First-principles data

crystal & symmetry & case & functional & remark & result \\
\hline
La4Ir3Zn & Pmm2 & - & v2-sregTM & - & density of states within about 0.2 eV of the Fermi level 0.650 states/eV per atom \\
HfMn2AsP & P4/mmm, No. 123 & - & vdW-DF3-opt1 & - & calculated band gap 0.00 eV \\
L12 TiCo3 & Pm-3m & +0.8% uniaxial strain along [111] & GGA-PBEsol & doubtful & net moment 0.69 μB/atom \\
Ag10Au2In3Ga & Pmmm & - & MACE-MPA-0 (machine-learned potential) & - & volume 18.6 Å³/atom \\
C8H10N2O6 & P1 & -1.2% uniaxial strain along [100] & PET-MAD-S 1.6+D3(BJ) (machine-learned potential) & - & energy relative to the unstrained cell 0.092 meV/atom; uniaxial stress, positive in tension -0.212 GPa \\
Ti3ZrC3 & Cmcm & on the lattice of Ti3VC3 & r²SCAN & - & density of states within about 0.4 eV of the Fermi level 0.364 states/eV per atom; shear modulus (Hill average) 163.4 GPa; Young's modulus (Hill average) 412.8 GPa; Poisson's ratio (Hill average) 0.263; longitudinal speed of sound in a polycrystal 9.389 km/s; transverse speed of sound in a polycrystal 5.321 km/s \\
ordered TlAlSe0.5S1.5 & C2/m, No. 12 & - & PET-OMAD-S (machine-learned potential) & - & energy of formation -0.77 eV/atom \\
CsTiI3 & P63/mmc, No. 194 & +2% biaxial (10-10) strain at constant perpendicular cell length & GGA-PBEsol & - & calculated band gap 0.00 eV \\
ZrCuGe & I4/mmm, No. 139 & - & WC & - & density of states within about 0.2 eV of the Fermi level 0.316 states/eV per atom \\
LaVMnP2 & I-4m2, No. 119 & constrained to the SrVMnP2 lattice & GGA-PBEsol & doubtful & mean distance to the nearest neighbour 2.505 Å; mean distance from the La site to its 8 nearest neighbours 3.137 Å \\
γ-indium(II) selenide & - & (10-10) biaxial strain, ε = +2.4% & rev-vdW-DF2 & - & volume 30.9 Å³/atom \\
ordered BiOCl0.5Br0.5 & - & nanosheet & LDA & - & ionization energy 7.34 eV \\
NiCo2HfO6 & R3, No. 146 & (0001) biaxial strain, ε = +2.4% & GGA-PBEsol & - & mean electron mass 2.45 m_e \\
NiSn2Bi & P21/m & - & GGA-PBEsol & - & energy of formation -0.04 eV/atom \\
KNiO6I & P312, No. 149 & +2.4% [0001] uniaxial strain & HSE & - & volume 14.6 Å³/atom \\
CsUZrTe5 & Pmma, No. 51 & +2.25% [001]/[010] shear strain & r²SCAN & doubtful & net moment 0.26 μB/atom \\
Ag2MgGeS4 & I-42m, No. 121 & constrained to the K2MgGeS4 lattice & GGA-PBEsol & - & mean distance to the nearest neighbour 2.515 Å; mean distance from the Ag site to its 10 nearest neighbours 3.254 Å \\
HfTa2VC3 & R3m, No. 160 & - & GGA-PBEsol & - & volume 12.0 Å³/atom \\
Lu2OS2 & P21/c, No. 14 & under 2.5 GPa & r²SCAN & - & hole mass (harmonic mean over directions) 0.737 m_e \\
NiS2 (nickel disulphide) & P-3m1, No. 164 & - & r2SCAN+D3(BJ) & - & elastic constant C13 33.50 GPa; elastic constant C33 42.50 GPa; elastic constant C44 17.13 GPa; Poisson's ratio (Hill average) 0.274 \\
RbCuCoTe2 & I-4m2, No. 119 & - & MACE-MPA-0 (machine-learned potential) & - & shear modulus (Hill average) 12.57 GPa; Young's modulus (Hill average) 31.54 GPa; elastic constant C11 49.40 GPa; elastic constant C12 6.64 GPa; elastic constant C13 14.20 GPa; elastic constant C33 27.53 GPa \\
ordered TaSe4I0.5Cl0.5 & P1, No. 1 & - & r2SCAN+D3(BJ) & - & density of states within about 0.4 eV of the Fermi level 0.375 states/eV per atom \\
Y3RuTl3Ge2 & P-62m, No. 189 & - & r2SCAN+SOC & - & energy of formation -0.52 eV/atom \\
LaCoSn6 & P4/mmm & - & BEEF-vdW & - & energy of formation -0.09 eV/atom \\